Simulation summary

Interstitial Ag ($\mathrm{Ag_{i}}$) diffusion in CoSi$_2$ (cobalt disilicide) [Fm$\bar{3}$m] was studied in DFT-r2SCAN, where its silver Bader net charge in the minimum-energy state equals -0.97 e.